DFT results

K4TaNb3S12 [R3m] by AM05 (remark: doubtful: it includes the strain energy of another functional's geometry) => energy of mixing from KNbS3 and KTaS3 in the R3m structure -0.267 meV/atom